Simulation summary

When orthorhombic B1 Ga1 Mg2 O5 (space group Pbam, no. 55) is calculated with r2SCAN, the field gradient Vzz (Ga) is 6.76 ×10²¹ V/m², the field gradient's asymmetry (Ga) is 0.66, the quadrupole coupling size (Ga) is 28.0 MHz, the highest NQR line (Ga) is 15.0 MHz, the field gradient Vzz (B) is 2.74 ×10²¹ V/m² and the field gradient's asymmetry (B) is 0.11.